Within HSE06 hybrid DFT, K2OsF5Br in I4mm is found to have a largest spin moment on one atom of 1.647 μB.
Within PET-OMat-S+D3(BJ) (machine-learned potential), TiSi5N8 in I-4 is found to have a shear modulus (Hill average) of 105.4 GPa, a Young's modulus (Hill average) of 275.2 GPa, an elastic constant C11 of 317.3 GPa, an elastic constant C12 of 222.2 GPa, an elastic constant C13 of 186.5 GPa and an elastic constant C33 of 307.8 GPa.
Within DFT (PBE), GaInN2 in P4/mmm is found to have a formation energy of 0.27 eV per atom.
Within DFT (PBE), lead scandium tantalum oxide in P4/mmm (P = 4 GPa) is found to have a volume of 13.5 Å³ per atom.
ordered Sc0.6Ga0.4N in I4/mmm was studied in PET-OMAD-S (machine-learned potential), where its volume equals 10.5 Å³ per atom.
Within DFT-LDA, Cr3MoN2 in Imm2 is found to have a density of 7.839 g/cm³, a mean distance to the nearest neighbour of 1.932 Å, a lattice constant a of 3.820 Å, a lattice constant b of 4.006 Å, a lattice constant c of 7.751 Å and a mean distance from the Cr site to its 3 nearest neighbours of 1.943 Å.
Within SevenNet-l3i5 (machine-learned potential), GeSi2O6 in C222 is found to have a formation energy of -2.37 eV per atom.
hafnium(IV) silicate in F-43m was studied in DFT-LDA, where its lowest optical phonon at the zone centre (negative if imaginary) equals 47.74 cm⁻¹ and its mean electronic relative permittivity equals 2.240. In the lab, HfSiO4 (phase not stated) shows an electronic permittivity of 3.8.
Na2PtO2 in Immm (uniaxial strain ∥ [001]: +1%) was studied in DFT (PBEsol), where its calculated smallest direct gap equals 1.875 eV.
Within r2SCAN+rVV10, Pt5Al3 in Pbam (under biaxial strain of +2.4% in the (001) plane) is found to have a density of states within about 0.4 eV of the Fermi level of 0.253 states/eV per atom.
Within DFT (PBEsol), MoB4 in Immm (remark: without LO-TO splitting) is found to have a highest zone-center phonon frequency of 881 cm⁻¹.
Within AM05, CaH2GeO4 in I-42d (P = 6 GPa) is found to have a calculated band gap of 4.64 eV.
Within rev-vdW-DF2, AuInSi in I4mm is found to have a formation energy of 0.19 eV per atom.
TiTaO4 in P-4m2 was studied in r2SCAN meta-GGA, where its net magnetic moment equals 0.16 μB per atom.
Within HSE06 hybrid DFT, LaFe2BiO6 in R32 is found to have a net magnetic moment of 1.00 μB per atom.
Within HSE06 hybrid DFT, Cs3RbPt2Cl12 in P-4m2 (+4.5% shear strain between [001] and [100]) is found to have a calculated smallest direct gap of 3.420 eV.